Calculations on Bi$_{3}$NbO$_{7}$ (space group #20) with HSE yield a volume per atom of 14.8 Å^3/atom.